Simulation summary

Q: What does PBEsol give for Sr-Hf co-doped wurtzite GaN with 12.5% Sr and 12.5% Hf on the cation sites (fully relaxed, single Ga<sub>36</sub>Sr<sub>6</sub>Hf<sub>6</sub>N<sub>48</sub> SQS) (remark: not checked against measurements)?
A: The electromechanical coupling kt² is 2.9 %.